We ran ωB97X-D3(BJ) on gaseous SiCl3(dmp)⁺ (doublet, cation of: trichloro(3-dimethylaminopropyl)silane) and found that its distance from the Si centre to the nearest ligand Cl atom is 2.008 Å, its center-to-ligand d_max(Si–Cl) is 2.049 Å, its Si(center)–C(ligand) distance is 1.856 Å, its Si–N interatomic distance is 3.664 Å, its smallest angle subtended at silicon by its carbon and chlorine neighbours is 109 deg and its largest carbon–silicon–chlorine bond angle is 111 deg.
When gaseous SiCl3(NSi2H6)⁻ (doublet, anion of: trichloro(disilylamino)silane) is calculated with ωB97X-D3(BJ), the distance from the Si centre to the nearest ligand Cl atom is 2.118 Å, the center-to-ligand d_max(Si–Cl) is 2.275 Å, the Si(center)–N(ligand) distance is 1.748 Å, the smallest Cl-Si-Cl angle (at the central atom) is 97 degrees, the largest Cl-Si-Cl angle (at the central atom) is 159 degrees and the smallest Cl-Si-N angle (at the central atom) is 95 degrees.
We ran ωB97X-D3(BJ) on gaseous SiCl3(SH)⁻ (doublet, anion of: trichloro(sulfanyl)silane) and found that its distance from the Si centre to the nearest ligand Cl atom is 2.117 Å, its center-to-ligand d_max(Si–Cl) is 2.277 Å, its Si–S interatomic distance is 2.166 Å, its smallest angle subtended at silicon by two bonded chlorine atoms is 96 deg, its ∠(Cl–Si–Cl)_max is 161 deg and its smallest angle subtended at silicon by its chlorine and sulfur neighbours is 92 deg.
When gaseous SiCl3(OCH2CF3) is calculated with PBE0-D3(BJ), the shortest Si-Cl distance, centre to ligand is 2.011 Å, the maximum Si-Cl distance between the central atom and its ligands is 2.029 Å, the distance from the central Si to the ligand O atom is 1.616 Å, the q(Si) of the central atom, IAO is 1.32 e and the Bader charge of the central Si atom is 3.06 e.